B2 NiAl / r²SCAN, for the best-conducting or the mean polarisation (remark: above a zero of ε1 at 1.89 eV that is too damped to count) / energy of the lowest plasmon for the best-conducting or the mean polarisation 18.17 eV
Hf2Ti2N3 (C2/m) / the Boltzmann equation for a metal (on r²SCAN's electron-phonon coupling, with PBEsol's spin-orbit correction) / mean free path of electrons at 300 K in r2SCAN, with any correction for spin-orbit coupling 4.7 nm / phonon-limited resistivity at 300 K 35.28 μΩ cm / resistivity at 300 K of a square wire 8 nm wide in r2SCAN, with any correction for spin-orbit coupling 42.1 μΩ cm / Drude lifetime of the electrons at 300 K in r2SCAN, with any correction for spin-orbit coupling 10.2 fs / ratio of the highest to the lowest resistivity by direction in r2SCAN, with any correction for spin-orbit coupling 1.68 / phonon-limited resistivity at 300 K along the best direction in r2SCAN, with any correction for spin-orbit coupling 27.99 μΩ cm
L12 NbRu3 (Pm-3m), (211) surface / r²SCAN / surface energy 2.8 J/m²
Sc5S6 (C2/m) / linear response in r²SCAN / electron-phonon coupling λ 0.38
tetragonal CuBS2 (No. 122) / r²SCAN / density 4.09 g/cm³ / energy above competing phases -16 meV/atom / cohesive energy 4.44 eV/atom
Sr2MgWO6 (I4/m) / r²SCAN / net moment 0.0 μB per atom
skutterudite Co2Ge3S3 (No. 148) / HSE / computed least direct gap 1.40 eV
orthorhombic Y2Ni2Al (No. 71) / r²SCAN / shear modulus 37 GPa / Young's modulus 99 GPa